Q: What does r²SCAN give for YAgGa2Al2 in P-3m1?
A: The volume is 18.5 Å3/atom.

Task: estimate the r²SCAN result for Li2PdAuCd4 in P4/mmm.
Answer: interband ε_2 at 3 eV 11 and interband ε_2 at 5 eV 3.4

Q: What does r²SCAN give for Hf2CrAl3 in R-3m?
A: The average atomic basin volume of hafnium from Bader analysis is 17.3 Å³, the average atomic basin volume of chromium from Bader analysis is 17.9 Å³ and the average atomic basin volume of aluminum from Bader analysis is 16.7 Å³.

Q: What does r²SCAN give for Mg5Al in P1?
A: The C24 is -4.9 GPa, the C25 is 0.0 GPa, the C26 is 0.1 GPa, the C34 is 3.0 GPa, the C35 is -0.5 GPa and the C36 is -0.2 GPa.

Task: estimate the r²SCAN result for La6Mg5Ga in Cmmm.
Answer: 450 nm reflectance 58 %, 550 nm reflectance 59 %, 633 nm reflectance 62 % and 650 nm reflectance 62 %

Q: What does r²SCAN give for La3Ga4Ge4 in Immm?
A: The interband ε_2 at 0.5 eV is 100, the interband ε_2 at 0.75 eV is 58, the interband ε_2 at 1 eV is 42, the interband ε_2 at 1.25 eV is 33, the interband ε_2 at 1.5 eV is 28 and the interband ε_2 at 2 eV is 19.

Q: What does r²SCAN + spin-orbit coupling give for K3InV2O8 in P-3m1?
A: The r2SCAN band gap with spin-orbit coupling is 3.89 eV.

Q: What does r²SCAN+rVV10 give for C28H26N4O4 in P-1?
A: The calculated E_gap is 2.54 eV.